With HSE06, we obtain for Al6As3GaSb4 (R3m) (+3% isotropic strain within the (0001) plane) a volume of 27.7 Å³/atom.
With PET-MAD-S 1.6 (machine-learned potential), we obtain for C4MoSi2Ta (P3m1) (ordered P3m1 structure with 20% unlike-atom pairs) a volume of 11.9 Å³/atom.
Calculations on ordered Mg0.8Zn0.2S (R3m) (uniaxial strain ∥ [11-20]: +1.5%, transverse dimensions constant) with PBEsol yield a computed band gap of 2.54 eV.
With PBEsol, we obtain for Mn3Fe4Co (P2/m) (at 20 GPa) a net magnetic moment of 1.43 μB/atom.
With PBEsol, we obtain for cubic NaO3Ta (Pm-3m) a Poisson's ratio (Hill average) of 0.263, a longitudinal speed of sound in a polycrystal of 7.288 km/s, a transverse speed of sound in a polycrystal of 4.136 km/s and an elastic Debye temperature of 593.3 K.
Calculations on tetragonal Ge2Mo (uniaxial strain ∥ [110]: +1.6%, transverse dimensions constant) with PBEsol yield a density of states within about 0.2 eV of the Fermi level of 0.231 states/eV per atom, a mean Fermi velocity of 3.908 10⁵ m/s, an energy relative to the unstrained cell of 4.346 meV/atom and a uniaxial stress, positive in tension of 5.937 GPa.
Calculations on Mg2N3Nb (C2/c) with HSE06 yield a computed smallest direct gap of 3.092 eV.
Calculations on Y2Ir2Co (Immm) with PBEsol yield a volume of 18.7 Å³/atom.
Calculations on Hf2S2Se4V (P3m1) (keeping the Hf2TaS2Se4 lattice) with r2SCAN+rVV10 yield a density of states within about 0.2 eV of the Fermi level of 0.231 states/eV per atom, a spin polarisation near the Fermi level of 73.28 % and a largest spin moment on one atom of 1.428 μB.
With PET-OMat-S (machine-learned potential), we obtain for CoPd5Si3 (I-4m2) a bulk modulus of 157 GPa.
With optB88-vdW, we obtain for SrHOBr (P63mc) a shear modulus (Hill average) of 14.39 GPa, a Young's modulus (Hill average) of 38.35 GPa, an elastic constant C11 of 64.23 GPa, an elastic constant C12 of 32.27 GPa and an elastic constant C13 of 20.84 GPa.
Calculations on ZrTi3B2 (P-1) (+1.5% biaxial strain in the (100) plane) with PET-MAD-S 1.6 (machine-learned potential) yield an energy relative to the unstrained cell of 5.370 meV/atom and a mean in-plane stress, positive in tension of 4.003 GPa.